Computed values

- SrPtH4 in Immm, (001) surface, 10.5 Å film: hybrid DFT (HSE06) calculated minimum vertical band gap 2.894 eV
- monoclinic Sn₄CuAuPd in P2/m, monoclinic: r²SCAN+D3(BJ)-ATM (remark: doubtful: it includes the strain energy of another functional's geometry) formation energy -0.2 eV/atom
- cubic GaCo₄Se₈ in F-43m, cubic, (001)-oriented surface, thickness t = 5.0 Å: vdW-DF3-opt1 calculated electronic band gap 0.0 eV
- monoclinic Al₂In₄N₅As in Cm, monoclinic, neutral In monovacancy (site 1 of 4), supercell size: 36 atoms: r²SCAN+D3(BJ) density of states N(E) averaged over approximately E_F ± 0.4 eV 0.207 states/eV per atom
- MgPt5As in P4/mmm, Sb substituting for As, 1 in 4: TPSS (remark: doubtful: it includes the strain energy of another functional's geometry) substitution energy E_sub 0.2 eV
- CoNi5 in P-6m2, (11-20) surface, 7.3 Å film: PET-OMat-S (machine-learned potential) surface energy 2.4 J/m2
- tetragonal ZnCoY₂ in P4/mmm, tetragonal, (110)-oriented surface, thickness t = 4.8 Å: DFT-PBEsol magnetization M 0.0 μ_B/atom
- HfAgZn, (11-20) film, about 9 Å thick, with Mg for the outermost Ag: hybrid DFT (HSE06) calculated electronic band gap 0.0 eV
- tetragonal Sn₄TaTi in I4/mcm, tetragonal, vanadium on the Ta site, 1 of 4 replaced: DFT-PBEsol density of states N(E) averaged over approximately E_F ± 0.4 eV 0.696 states/eV per atom
- rhombohedral Sn₆B₃O₉BrCl₂ in R3, rhombohedral: DFT (r2SCAN) formation energy -1.8 eV/atom
- Ti5RhCo4 in P4/mmm: DFT-PBEsol calculated electronic band gap 0.0 eV
- Zr2ScRhCu2Al3 in Amm2: r²SCAN+rVV10 (remark: doubtful: the average over energy may be far from the value at the Fermi level itself, and can even change the other way) density of states N(E) averaged over approximately E_F ± 0.4 eV 0.719 states/eV per atom
- In2S5 in Cc, neutral S vacancy (site 3 of 5), 28-atom cell: AM05 calculated largest energy gap near the Fermi level 0.970 eV, calculated electronic gap between occupied and empty levels 0.970 eV
- cubic ZnNb₃ in Pm-3n, cubic, neutral Zn monovacancy, supercell size: 32 atoms: DFT (r2SCAN) density of states N(E) averaged over approximately E_F ± 0.4 eV 1.192 states/eV per atom
- tetragonal PdMnP in P4/nmm, tetragonal, (100)-oriented surface, thickness t = 3.6 Å: hybrid DFT (HSE06) (remark: doubtful: it includes the strain energy of another functional's geometry) surface energy 0.5 J/m2
- scheelite lutetium(III) phosphate, (001)-oriented surface, thickness t = 13.7 Å: DFT (r2SCAN) valence band maximum below the vacuum level 7.6 eV